Calculated properties

Au2CuGaZn in P2_1/m, #11 by r²SCAN => states at the Fermi level per eV per atom of its element (Cu 3d) 0.073, states at the Fermi level per eV per atom of its element (Au 5d) 0.069, states at the Fermi level per eV per atom of its element (Zn 3d) 0.005, states at the Fermi level per eV per atom of its element (Ga 4s) 0.10, states at the Fermi level per eV per atom of its element (Ga 4p) 0.31
Ag3Au13 in Amm2, #38 by r²SCAN => states at the Fermi level per eV per atom of its element (Ag 4d) 0.039, states at the Fermi level per eV per atom of its element (Au 5d) 0.076